DFT results

crystal	symmetry	case	functional	result	observed
Y3Rh4Hg	R-3m	-	DFT-PBEsol	total magnetic moment per atom 0.00 Bohr magnetons per atom	-
Mn3Ag	Pm-3m	-	DFT-r2SCAN	compression modulus 85 GPa	-
MgAg₅(010)	Cmmm	-	DFT-r2SCAN	workfunction 4.13 eV	-
ordered Sr₀.₇₅Ca₀.₂₅O	Cmmm	-	r²SCAN+rVV10	modulus of rigidity 65 GPa; Young's modulus of elasticity 160 GPa	-
ω-hafnium(303̄1)	-	-	DFT-r2SCAN	workfunction 3.37 eV	Hf (P63/mmc): work function = 3.53 eV (thermionic)
CdAlSbS	Pmn21	temperature: 300, bands: hse06, carriers: holes, doping: 19	perturbation theory (r²SCAN)	optical dielectric constant (AMSET input) 7.7	-
chalcopyrite copper aluminum diselenide	-	-	AMSET without the carriers' screening of phonons (r²SCAN's bands fitted to HSE06's, with spin-orbit coupling)	relative contribution of polar optical phonons to hole scattering in the pure crystal at 600 K 98 %; p-type power factor anisotropy at 600 K (AMSET, best-axis peak over worst-axis value at the same doping) 1.1; maximum p-type power factor along the best axis at 600 K from AMSET 20.4 μW/(cm K²); p-type conductivity at p = 10¹⁹ cm⁻³ and 600 K (AMSET) 22 S/cm; μh (p = 10¹⁹ cm⁻³, 600 K, AMSET) 14 cm² V⁻¹ s⁻¹	-
AcAsO	Cmcm	-	DFT-r2SCAN	modulus of rigidity 38 GPa; Young's modulus of elasticity 96 GPa	-